Cr$_{2}$CaNaO$_{6}$ in Pc, no. 7
functional: r2SCAN+U
highest magnetic moment on any atom: 2.35 μ_B
saturation magnetisation μ_0M_s: 0.00 T
min(E$_{non}$-FM) − E$_{FM}$: -75 meV per magnetic atom

Fe$_{2}$TiGe$_{2}$ in I4/mmm, no. 139
functional: r2SCAN
highest magnetic moment on any atom: 2.67 μ_B
saturation magnetisation μ_0M_s: 0.90 T
magnitude of the spin polarisation P at the Fermi energy: 14 %
min(E$_{non}$-FM) − E$_{FM}$: 7 meV per magnetic atom